First-principles data

Formula; Space group; System; Method; Average isomer shift relative to CaSnO3 or SnO2 [mm/s]
Ba2PdSn3; Fmmm; Mössbauer hyperfine parameters of 119Sn; r2SCAN; 2.02
Y2Sn5; Pmmn; Mössbauer hyperfine parameters of 119Sn; r2SCAN; 2.18
ScHfCu2Sn2; P3m1; Mössbauer hyperfine parameters of 119Sn; r2SCAN; 1.54
PbUSn2S6; R3; Mössbauer hyperfine parameters of 119Sn; r2SCAN+rVV10; 3.65
Y2Fe3Sn5; C2/m; Mössbauer hyperfine parameters of 119Sn; r2SCAN; 1.87
Pd2AgSn8; C2/m; 119Sn Mössbauer spectrum; r2SCAN; 2.48
Ca3PtSn3; C2/m; Mössbauer hyperfine parameters of 119Sn; r2SCAN; 1.92
Sr2Au4ZnSn3; P-4m2; Mössbauer hyperfine parameters of 119Sn; r2SCAN; 1.86
Sn6SbTe3S2; C2/m; 119Sn Mössbauer spectrum; r2SCAN+rVV10; 3.35
Ca2MgRh2Sn3; Cm; Mössbauer hyperfine parameters of 119Sn; r2SCAN; 1.79
PtAu2Sn4; C2/m; 119Sn Mössbauer spectrum; r2SCAN; 2.31
Ag6Sn5; C2/c; Mössbauer hyperfine parameters of 119Sn; r2SCAN; 2.46
HfTiNi2Sn2; Pm; Mössbauer hyperfine parameters of 119Sn; r2SCAN; 1.48
Ag3Sn4; C2/m; Mössbauer hyperfine parameters of 119Sn; r2SCAN; 2.51
Ca2RhPd3Sn4; P-4m2; Mössbauer hyperfine parameters of 119Sn; r2SCAN; 1.77
Y3Pd2Sn3; Cmcm; 119Sn Mössbauer spectrum; r2SCAN; 1.71